Computed values

Compound, Space group, System, Functional, Remark, Result
Cu, Fm-3m, Cl on Cu's site at the top of the slip by 1/6[11-2] on (111), DFT-r2SCAN, not checked against measurements, "E_seg at the site nearest the fault plane, negative for binding -0.219 eV; Δγ per 1% of sites (dilute random solution estimate) -12.7 mJ/m²"
B3 AlAs, -, "interstitial silicon (Si_i), defect charge +2, carrier-phonon scattering not included", r2SCAN + T-matrix and Boltzmann transport, this method missed its lab check on dopants that give free carriers; the defect's scattering is probably a little low, defect concentration at which κ_latt(300 K) is 10% below its defect-free value 1.7e+18 cm^-3; defect concentration at which κ_latt(300 K) is 50% below its defect-free value 2.6e+19 cm^-3
gas-phase DEA reaction e⁻ + InS → In + S⁻, -, -, ωB97M-V//ωB97X-D3(BJ), not checked against measurements, thermochemical threshold Eth(0 K) 0.88 eV
SiBr3N(CH3)2 on the silicon-terminated (021) surface of C49-phase TiSi2 (lattice parameters a < c < b), -, -, detailed balance with unit sticking on optB88-vdW//rev-vdW-DF2, the same calculation in rev-vdW-DF2 missed its lab check on binding energies, lg(k_des/s⁻¹) at T = 200 °C 9.7; lg(k_des/s⁻¹) at T = 300 °C 11.2; lg(k_des/s⁻¹) at T = 400 °C 12.1
amorphous SiO2 with 4.1 OH per nm², -, "reaction [C4H9O3P]H* + MoOCl4 → [C4H9O3P]MoOCl3* + HCl at a full inhibitor layer of butylphosphonic acid (bound by BuPO3H2 + OH* → PC4H10O3* + H2O; 3.4 per nm²), 1.45 nm² cell", r2SCAN+rVV10, not checked against measurements; an unconfirmed saddle; one patch of a glass that a learned potential made; the slab has a lower form, ETS relative to the separated reactants 0.26 eV; surface reaction barrier starting from the adsorbed state 1.13 eV
"calcium- and niobium-codoped wurtzite GaN, with 4.17% and 2.08% of cation sites occupied, respectively", -, "relaxed lattice parameters and positions (zero stress), one Ga45Ca2NbN48 SQS, no configurational averaging", DFT-HSE06, this method missed its lab check, computed energy band gap (counting any defect levels) 3.08 eV
coincidence interface of Al(111) with Al2-terminated α-Al2O3(0001), -, "3:1 heterointerface supercell, azimuthal angle 30°, misfit strain of 2.8% and 2.8% accommodated in Al2O3", DFT-PBEsol, the same calculation in r2SCAN missed its lab check; an idealized interface; the interface's composition is only metastable, work of adhesion 2.06 J/m²
"Si(110), with one H on each top Si atom", -, "etch step (*Si)(*SiH)SiCl2 + HCl(g) → (*SiH)SiCl3 + *SiH (HCl breaking the Si-Si back bond; once the site has reacted with 1 HCl), 1.25 nm² cell", r2SCAN+rVV10, -, ZPE(TS) − ZPE(adsorbed reactant) 0.00 eV; zero-point correction to the barrier measured from the separated reactants 0.03 eV; ZPE correction to E_ads (before reaction) 0.03 eV; ZPE(product) − ZPE(separated reactants) 0.07 eV